Computed values

| Crystal | Symmetry | Case | Functional | Result |
|---|---|---|---|---|
| W2MoS4Te2 | - | point defect Mo_Te⁰ (next to 1 Mo and 2 W) in a sheet, 27-atom supercell | HSEsol | theoretical largest Eg near the Fermi energy 1.353 eV; theoretical electronic gap between occupied and empty levels 1.353 eV; net magnetic moment of the simulation cell (spin only) 2 μ_B; largest single-site spin moment (m_max) 1.945 μ_B |
| Hf4VN4 | I4/m | (100) surface, 10.3 Å film | DFT-HSE06 | workfunction 2.43 eV |